First-principles data

Within DFT (r2SCAN), In₂GaP₃ (space group I4̄m2, no. 119) (-1.5% biaxial strain parallel to (001)) is found to have an atomic volume of 23 A^3/atom.